Calculated properties

[GGA-PBEsol] NaZnAs (No. 129), on the lattice of NaZnSb: lowest optical phonon frequency at Γ (imaginary shown as negative) = 50.50 1/cm
[GGA-PBE] PtNiTe2 (P-3m1): lowest optical phonon frequency at Γ (imaginary shown as negative) = 44.81 1/cm
[GGA-PBE] Ge3ZrSn2O9 (No. 164): lowest optical phonon frequency at Γ (imaginary shown as negative) = -231.2 1/cm
[r²SCAN+rVV10] YGaP2 (No. 156): lowest optical phonon frequency at Γ (imaginary shown as negative) = 43.24 1/cm
[PET-OMAD-S (machine-learned potential)] InGaPAs (No. 156), +0.75% uniaxial strain along [0001]: lowest optical phonon frequency at Γ (imaginary shown as negative) = 49.70 1/cm
[AM05] sphalerite-type CdTe, +2.4% uniaxial strain along [001]: lowest optical phonon frequency at Γ (imaginary shown as negative) = 135.4 1/cm
[GFN1-xTB (tight binding)] epsilon-Ti2N (P42/mnm), -3% uniaxial strain along [100]: lowest optical phonon frequency at Γ (imaginary shown as negative) = 137.9 1/cm
[MACE-MPA-0+D3(BJ) (machine-learned potential)] ScAl3O6 (No. 146): lowest optical phonon frequency at Γ (imaginary shown as negative) = 231.0 1/cm
[GGA-PBEsol] rock-salt RbH (Fm-3m), -0.75% biaxial strain in the (001) plane: lowest optical phonon frequency at Γ (imaginary shown as negative) = 426.1 1/cm
[GFN1-xTB (tight binding)] Si3C (R3m) (remark: doubtful: it relaxed to a cell whose proportions differ from the given one's by over 8%): lowest optical phonon frequency at Γ (imaginary shown as negative) = 133.5 1/cm
[MACE-MPA-0 (machine-learned potential)] In5BN6 (Pmm2): lowest optical phonon frequency at Γ (imaginary shown as negative) = -512.6 1/cm
[GGA-PBE] SnTiO4 (No. 109), on the lattice of GeTiO4: lowest optical phonon frequency at Γ (imaginary shown as negative) = -106.3 1/cm, ⟨ε_∞⟩ = 5.555
[SevenNet-0 (machine-learned potential)] Lu2GeSiO7 (No. 6): lowest optical phonon frequency at Γ (imaginary shown as negative) = 75.49 1/cm
[GGA-PBE] K2LiSb (No. 63): lowest optical phonon frequency at Γ (imaginary shown as negative) = 57.77 1/cm
[SevenNet-0+D3(BJ) (machine-learned potential)] HgCdZnTe3 (No. 156): lowest optical phonon frequency at Γ (imaginary shown as negative) = 20.39 1/cm
[GGA-PBE] WSiAs (P4/nmm): lowest optical phonon frequency at Γ (imaginary shown as negative) = 111.0 1/cm